First-principles data

rubidium ferrite [No. 136] by r²SCAN+U -> density 3.27 g/cm³
TiGeMoO6 [No. 33] by r²SCAN+U -> density 5.61 g/cm³, energy above competing phases 36 meV/atom
Ba2ZnMoO6 [Fm-3m] by r2SCAN -> density 6.62 g/cm³, energy above competing phases -6 meV/atom, cohesive energy 5.41 eV/atom
BiAl3Te6 [No. 193] by r²SCAN+rVV10 -> density 5.72 g/cm³, energy above competing phases 162 meV/atom, cohesive energy 3.18 eV/atom, states at Fermi level 0.02 per eV per atom
ScW2N5 [No. 147] by r2SCAN -> density 6.87 g/cm³, energy above competing phases 46 meV/atom, cohesive energy 6.34 eV/atom, states at Fermi level 0.18 per eV per atom
Cd2PbAs2 [No. 164] by r²SCAN+rVV10 -> density 7.74 g/cm³, energy above competing phases -29 meV/atom, cohesive energy 2.54 eV/atom, states at Fermi level 0.01 per eV per atom
Cu2FeAlO5 [P2/c] by r²SCAN+U -> density 5.44 g/cm³, energy above competing phases 45 meV/atom
scandium antimonide [No. 194] by r2SCAN -> density 5.38 g/cm³, cohesive energy 4.41 eV/atom, states at Fermi level 0.167 per eV per atom; vs lab value: ScSb (Fm-3m): cohesive energy 774 kJ/mol, or 4.01 eV per atom (heats of formation)
Sc(AsF6)F2 [P21] by r²SCAN+rVV10 -> density 3.11 g/cm³, energy above competing phases -3 meV/atom, cohesive energy 4.50 eV/atom
TiTa7Fe4Ir6Sn8 [No. 115] by r2SCAN -> density 12.77 g/cm³, energy above competing phases 48 meV/atom, cohesive energy 6.11 eV/atom, states at Fermi level 0.11 per eV per atom
Co2Be9Ge [No. 115] by r2SCAN -> density 4.51 g/cm³, energy above competing phases 16 meV/atom, cohesive energy 4.10 eV/atom, states at Fermi level 0.06 per eV per atom
MnFe2IrO6 [C2/m] by r²SCAN+U -> density 6.95 g/cm³, energy above competing phases 120 meV/atom, states at Fermi level 0.35 per eV per atom
SrMnO2(SO4) [No. 2] by r²SCAN+U -> density 3.97 g/cm³, energy above competing phases 69 meV/atom
YSi5 [R-3m] by r2SCAN -> density 3.12 g/cm³, energy above competing phases 44 meV/atom, cohesive energy 4.85 eV/atom, states at Fermi level 0.17 per eV per atom
CrNbRuSe6 [No. 2] by r²SCAN+rVV10 -> density 6.25 g/cm³, energy above competing phases 60 meV/atom, cohesive energy 4.41 eV/atom, states at Fermi level 0.25 per eV per atom
VFe [I4/mcm] by r2SCAN -> density 7.00 g/cm³, energy above competing phases 357 meV/atom, cohesive energy 4.42 eV/atom, states at Fermi level 0.79 per eV per atom